Tl4SiS4 (Cc) / HISS / computed HISS band gap 2.73 eV / computed HISS minimum direct gap minus fundamental gap 0.31 eV [lab value: Tl4SiS4 (phase not stated): band gap = 2.2 eV]
SnCu2Se2S (No. 36) / HISS / computed HISS band gap 0.80 eV / computed HISS minimum direct gap minus fundamental gap 0.00 eV